First-principles data

According to LAK on r²SCAN geometries, a Zn atom (neighbours O at 1.92, 1.96, 1.99 and 2.20 Å; H at 1.68 Å; nearest metal Ga at 2.99 Å; 1.68 Å from the defect) at interstitial H (charge 0; as H on metal; nearest metals Zn at 1.7 Å, Ga at 2.1 Å, Ga at 2.6 Å, In at 2.9 Å and In at 3.3 Å) in amorphous InGaZnO<sub>4</sub> quenched at 3 K/ps (remark: a learned potential made the glass; the structure isn't a minimum in HSE06; this form is never the stable one in HSE06) has a s-orbital spin population in the atom's PAW sphere of -0.015 electrons, a l = 1 projected spin population in the atom's PAW augmentation sphere of -0.008 electrons and a l = 2 spin population in the atom's PAW augmentation sphere of 0.116 electrons.
According to DFT-r2SCAN, an H atom (neighbours Ga at 2.04 Å (which has 4 O), Ga at 2.14 Å (4 O); nearest O at 2.00 and 2.09 Å) with the most spin in its sphere at interstitial H (charge 0; as H on metal; nearest metals Ga at 2.0 Å, Ga at 2.1 Å, Ga at 2.3 Å, Ga at 2.5 Å and Ga at 3.0 Å) in amorphous Ga-Zn-O with Ga:Zn = 5:1 (remark: a learned potential made the glass; this form is never the stable one in HSE06) has a s-orbital spin population in the atom's PAW sphere of 0.288 electrons.
At the HSE06 on r²SCAN geometries level, an O atom (neighbours Ga at 1.84 Å (which has 3 O), In at 2.13 Å (5 O), In at 2.41 Å (6 O); 3.22 Å from the defect) at an O vacancy (charge +1; the missing O was bonded to 2 In, 1 Ga and 1 Zn; nearest metals Ga at 1.9 Å, In at 2.4 Å, In at 2.5 Å, Zn at 2.5 Å and In at 3.6 Å) in amorphous mixed oxide of indium, gallium and zinc in the atomic proportions 3:1:1 (remark: a learned potential made the glass; it may ionize in a larger cell; this form is never the stable one in HSE06) shows a s-orbital spin population in the atom's PAW sphere of 0.007 electrons and a l = 1 projected spin population in the atom's PAW augmentation sphere of 0.022 electrons.
At the LAK on r²SCAN geometries level, an O atom (neighbours Zn at 1.96 Å (which has 4 O), Zn at 2.00 Å (5 O), In at 2.19 Å (6 O), In at 2.31 Å (6 O); H at 2.23 Å; 2.23 Å from the defect) at interstitial H (charge 0; as H on metal; nearest metals Zn at 1.7 Å, In at 2.1 Å, In at 2.5 Å, Zn at 2.9 Å and Zn at 3.0 Å) in amorphous In-Zn-O with In:Zn = 1:2 (remark: a learned potential made the glass; the structure isn't a minimum in HSE06; this form is never the stable one in HSE06) shows a s-orbital spin population in the atom's PAW sphere of 0.006 electrons and a l = 1 projected spin population in the atom's PAW augmentation sphere of 0.144 electrons.
At the HSE06 on r²SCAN geometries level, an In atom (neighbours O at 2.04, 2.07, 2.12 and 2.17 Å; nearest metal Zn at 2.95 Å; 2.57 Å from the defect) at an O vacancy (charge +1; the missing O was bonded to 4 In; nearest metals In at 2.0 Å, In at 2.3 Å, In at 2.4 Å, In at 2.6 Å and In at 3.7 Å) in amorphous mixed oxide of indium, gallium and zinc in the atomic proportions 5:1:3 (remark: a learned potential made the glass; it may ionize in a larger cell; this form is never the stable one in HSE06) shows a s-orbital spin population in the atom's PAW sphere of 0.002 electrons, a l = 1 projected spin population in the atom's PAW augmentation sphere of 0.001 electrons and a l = 2 spin population in the atom's PAW augmentation sphere of 0.001 electrons.
At the LAK on r²SCAN geometries level, a Ga atom (neighbours O at 1.81, 1.87 and 1.91 Å; nearest metal Zn at 2.95 Å; 1.91 Å from the defect) with the most spin in its sphere at an O vacancy (charge +1; the missing O was bonded to 1 In, 1 Ga and 1 Zn; nearest metals Ga at 1.9 Å, Zn at 2.4 Å, In at 2.5 Å, Zn at 2.9 Å and In at 3.5 Å) in amorphous In-Ga-Zn oxide (In:Ga:Zn = 4:2:3) (remark: a learned potential made the glass; it may ionize in a larger cell; this form is never the stable one in HSE06) shows a s-orbital spin population in the atom's PAW sphere of 0.132 electrons, a l = 1 projected spin population in the atom's PAW augmentation sphere of 0.108 electrons and a l = 2 spin population in the atom's PAW augmentation sphere of 0.002 electrons.
At the DFT-r2SCAN level, a Zn atom (neighbours O at 1.96, 2.01, 2.15, 2.20 and 2.41 Å; H at 1.81 Å; nearest metal Zn at 2.82 Å; 1.81 Å from the defect) at interstitial H (charge 0; as H on metal; nearest metals Zn at 1.8 Å, Zn at 1.8 Å, Ga at 2.9 Å, Ga at 2.9 Å and Zn at 3.2 Å) in amorphous mixed oxide of indium, gallium and zinc in the atomic proportions 1:3:6 (remark: a learned potential made the glass; the structure isn't a minimum in HSE06; this form is never the stable one in HSE06) shows a s-orbital spin population in the atom's PAW sphere of -0.004 electrons, a l = 1 projected spin population in the atom's PAW augmentation sphere of 0.010 electrons and a l = 2 spin population in the atom's PAW augmentation sphere of 0.049 electrons.
According to DFT-r2SCAN, an O atom (neighbours Ga at 1.81 Å (which has 3 O), Ga at 1.83 Å (4 O), In at 2.18 Å (6 O); 3.02 Å from the defect) at an O vacancy (charge +1; the missing O was bonded to 1 Ga and 3 Zn; nearest metals Ga at 1.8 Å, Zn at 1.9 Å, Zn at 2.4 Å, Zn at 2.4 Å and Zn at 3.3 Å) in amorphous In-Ga-Zn oxide (In:Ga:Zn = 2:1:3) (remark: a learned potential made the glass; it may ionize in a larger cell; this form is never the stable one in HSE06) has a s-orbital spin population in the atom's PAW sphere of 0.002 electrons and a l = 1 projected spin population in the atom's PAW augmentation sphere of 0.047 electrons.
According to DFT-r2SCAN, an O atom (neighbours Zn at 1.98 Å (which has 4 O), In at 2.13 Å (4 O), In at 2.26 Å (6 O), In at 2.34 Å (5 O); 2.13 Å from the defect) at an O vacancy holding one H (charge 0; as H on metal; the missing O was bonded to 1 In, 1 Ga and 2 Zn; nearest metals Zn at 1.9 Å, Ga at 2.0 Å, In at 2.1 Å, Zn at 2.3 Å and Zn at 3.4 Å) in amorphous mixed oxide of indium, gallium and zinc in the atomic proportions 1:1:2 (remark: a learned potential made the glass; it may ionize in a larger cell; this form is never the stable one in HSE06) has a s-orbital spin population in the atom's PAW sphere of 0.007 electrons and a l = 1 projected spin population in the atom's PAW augmentation sphere of 0.060 electrons.
According to DFT-r2SCAN, an H atom (neighbours In at 1.95 Å (which has 4 O), In at 2.03 Å (6 O); nearest O at 2.60 and 2.66 Å) at an O vacancy holding one H (charge 0; as H on metal; the missing O was bonded to 3 In and 1 Zn; nearest metals In at 1.8 Å, Zn at 2.1 Å, In at 2.2 Å, In at 2.4 Å and Ga at 3.3 Å) in amorphous mixed oxide of indium, gallium and zinc in the atomic proportions 2:1:1 (remark: a learned potential made the glass; it may ionize in a larger cell; this form is never the stable one in HSE06) has a s-orbital spin population in the atom's PAW sphere of 0.060 electrons.
At the DFT-r2SCAN level, a Ga atom (neighbours O at 1.82, 1.85, 1.86 and 1.91 Å; nearest metal Ga at 3.01 Å; 4.0 Å from the defect) at an O vacancy holding one H (charge 0; as H on metal; the missing O was bonded to 3 Ga; nearest metals Ga at 1.8 Å, Ga at 2.0 Å, Ga at 2.6 Å, Ga at 2.7 Å and Ga at 3.0 Å) in amorphous form of Ga<sub>2</sub>O<sub>3</sub> (remark: a learned potential made the glass; it may ionize in a larger cell; this form is never the stable one in HSE06) shows a s-orbital spin population in the atom's PAW sphere of 0.006 electrons, a l = 1 projected spin population in the atom's PAW augmentation sphere of 0.000 electrons and a l = 2 spin population in the atom's PAW augmentation sphere of 0.000 electrons.
According to DFT-r2SCAN, a Zn atom (neighbours O at 1.88, 1.93 and 1.93 Å; nearest metal Ga at 3.09 Å; 2.0 Å from the defect) at an O vacancy (charge +1; the missing O was bonded to 1 In, 1 Ga and 1 Zn; nearest metals Ga at 2.0 Å, Zn at 2.0 Å, In at 2.9 Å, Ga at 3.1 Å and Ga at 3.2 Å) in amorphous mixed oxide of indium, gallium and zinc in the atomic proportions 1:2:1 (remark: a learned potential made the glass; this form is never the stable one in HSE06) has a s-orbital spin population in the atom's PAW sphere of 0.024 electrons, a l = 1 projected spin population in the atom's PAW augmentation sphere of 0.033 electrons and a l = 2 spin population in the atom's PAW augmentation sphere of 0.011 electrons.
According to HSE06 on r²SCAN geometries, a Zn atom (neighbours O at 1.92, 1.94, 1.96 and 2.02 Å; nearest metal Ga at 2.70 Å; 2.36 Å from the defect) at interstitial H (charge 0; as H on metal; nearest metals Zn at 1.7 Å, Zn at 1.7 Å, Zn at 2.4 Å, Ga at 3.0 Å and Ga at 3.3 Å) in amorphous Ga-Zn oxide (Ga:Zn = 1:5) (remark: a learned potential made the glass; this form is never the stable one in HSE06) has a s-orbital spin population in the atom's PAW sphere of -0.002 electrons, a l = 1 projected spin population in the atom's PAW augmentation sphere of -0.003 electrons and a l = 2 spin population in the atom's PAW augmentation sphere of 0.002 electrons.
According to HSE06 on r²SCAN geometries, an O atom (neighbours Ga at 1.94 Å (which has 4 O), Ga at 2.00 Å (4 O), Ga at 2.01 Å (4 O); 1.81 Å from the defect) at an O vacancy (charge +1; the missing O was bonded to 3 Ga; nearest metals Ga at 1.8 Å, Ga at 2.0 Å, Ga at 2.2 Å, Zn at 2.9 Å and Ga at 2.9 Å) in amorphous mixed oxide of indium, gallium and zinc in the atomic proportions 1:4:1 (remark: a learned potential made the glass; it may ionize in a larger cell; this form is never the stable one in HSE06) has a s-orbital spin population in the atom's PAW sphere of 0.013 electrons and a l = 1 projected spin population in the atom's PAW augmentation sphere of 0.024 electrons.
According to HSE06 on r²SCAN geometries, an In atom (neighbours O at 2.10, 2.15, 2.19, 2.23, 2.25 and 2.27 Å; nearest metal Ga at 2.99 Å; 4.2 Å from the defect) at an O vacancy (charge +1; the missing O was bonded to 4 In; nearest metals In at 2.1 Å, In at 2.1 Å, In at 2.4 Å, In at 2.4 Å and Ga at 3.8 Å) in amorphous In-Ga-O with In:Ga = 2:1 (remark: a learned potential made the glass; it may ionize in a larger cell) has a s-orbital spin population in the atom's PAW sphere of 0.003 electrons, a l = 1 projected spin population in the atom's PAW augmentation sphere of 0.002 electrons and a l = 2 spin population in the atom's PAW augmentation sphere of 0.001 electrons.
According to LAK on r²SCAN geometries, an O atom (neighbours Zn at 1.99 Å (which has 4 O), Zn at 2.01 Å (4 O), Zn at 2.02 Å (3 O), In at 2.16 Å (6 O); 2.89 Å from the defect) at an O vacancy (charge +1; the missing O was bonded to 1 In and 2 Zn; nearest metals Zn at 1.7 Å, Zn at 1.9 Å, In at 2.4 Å, In at 3.4 Å and Zn at 3.6 Å) in amorphous In-Zn oxide (In:Zn = 1:1) (remark: a learned potential made the glass; it may ionize in a larger cell; this form is never the stable one in HSE06) has a s-orbital spin population in the atom's PAW sphere of 0.004 electrons and a l = 1 projected spin population in the atom's PAW augmentation sphere of 0.034 electrons.